| compound | functional | remark | Allen-Feldman thermal conductivity at 300 K [W/(m K)] | thermal diffusivity at 300 K [mm²/s] |
|---|---|---|---|---|
| amorphous Ge₂₀Si₁₂As₅Se₆₃ | r²SCAN+rVV10 | a learned potential made the glass; this method failed its lab check; its conductivities tend to be low | 0.153 | 0.120 |